{"formula": "a Si dangling bond (backed by three Si) near the interface of HfO2 on Si(001)", "case": "0.6 Å into the Si from interface 1, the upper (001) face of Si against HfO2, total charge +1, reaction: among the atoms of Si-H + H on an anion, a step that breaks Si-H and O-H and forms Si-H and O-H", "xc": "r²SCAN", "remark": "one path at one site in one model; a more direct path may be much lower; the reactants have a lower arrangement; the same calculation in HSE06 missed its lab check", "forward barrier [eV]": 1.33}
{"formula": "AlNi", "sg": "No. 221", "case": "(4 3 -1) surface, unreconstructed, vicinal to (110)", "xc": "GGA-PBEsol", "remark": "not checked against measurements", "surface energy [J/m2]": 2.03}
{"formula": "amorphous SiO₂ film surface with an areal OH density of 4.1/nm²", "case": "reaction O-H* + MoO2Cl2 → O-MoO2Cl* + HCl at a full inhibitor layer of 1,3-dimethylimidazol-2-ylidene (bound by IMe + H* → C5H9N2*; 0.7 per nm²), 1.45 nm² cell, gas at 10 Pa", "xc": "transition-state theory on optB88-vdW//r²SCAN+rVV10", "remark": "not checked against measurements; includes a rearrangement of the surface; one patch of a glass that a learned potential made; the slab has a lower form; with estimated vibrations", "log10 of the net rate per site in s⁻¹, ignoring competing reactions (250 °C)": 2.0, "log10 of the net rate per site in s⁻¹, ignoring competing reactions (400 °C)": 1.8, "log10 of the net rate per site in s⁻¹, ignoring competing reactions (550 °C)": 1.4}
{"formula": "the gas-phase dissociative ionization e⁻ + TiHF3 → TiF3⁺ + H + 2 e⁻", "xc": "ωB97M-V//ωB97X-D3(BJ)", "remark": "not checked against measurements", "thermochemical threshold energy at 0 K [eV]": 11.78}
{"formula": "V_O+2H complex in a-InGaZnO (In:Ga:Zn = 1:4:1)", "xc": "DD-PBE0", "remark": "a learned potential made the glass; not checked against measurements", "standard deviation over sites of the lowest single-hop barrier (charge 0, H moves among the metals) [eV]": 0.34, "standard deviation over sites of the lowest single-hop barrier (charge 0, from two H on metals to one H on metal and a hydroxyl) [eV]": 0.46, "standard deviation over sites of the lowest single-hop barrier (charge 0, from two H on metals to H2) [eV]": 0.15}
{"formula": "the aqueous cleavage of the Si-O bond of Si(OSiH3)2F-OSiH3 (a cluster model of SiO2) by H2PO4⁻", "case": "3 further explicit waters, etchant at 1 mol/L, associative path", "xc": "ωB97M-V/SMD//B3LYP-D4", "remark": "this method missed its lab check; the change with temperature is unreliable", "Gibbs energy barrier at 80 °C (largest rise from the reactants or any minimum reached first) [kJ/mol]": 54.1, "log10 of the Eyring rate per bond in s⁻¹ (80 °C, 1 mol/L of etchant)": 4.9, "Gibbs energy barrier at 160 °C (largest rise from the reactants or any minimum reached first) [kJ/mol]": 70.7, "log10 of the Eyring rate per bond in s⁻¹ (160 °C, 1 mol/L of etchant)": 4.4}
{"formula": "complex of one oxygen vacancy and 2 hydrogen atoms near the a-Al₂O₃/a-InGaZnO₄ interface", "case": "5.1 Å into the amorphous Al2O3 from interface 2", "xc": "HSE", "remark": "one site in one model; includes a wider rearrangement of the stack; a lower structure may be missing; the passivant doesn't stay bonded at the defect; an unsure charge correction; not checked against measurements", "binding energy (positive if bound) relative to 2 free H atoms (Fermi level at the VBM of amorphous InGaZnO4) [eV]": 10.50, "binding energy (positive if bound) relative to 2 free H atoms (Fermi level at mid-gap of amorphous InGaZnO4) [eV]": 7.88, "binding energy (positive if bound) relative to 2 free H atoms (Fermi level at the CBM of amorphous InGaZnO4) [eV]": 5.25}
{"formula": "N atom transfer from adsorbed CH₃CH(CH₃)NC(CH₃)N to the Al-terminated θ-CuAl₂(001) surface, leaving CH₃CH(CH₃)NCCH₃*", "xc": "optB88-vdW//rev-vdW-DF2", "remark": "the same calculation in rev-vdW-DF2 missed its lab check", "activation barrier from the adsorbed reactant [eV]": 0.84}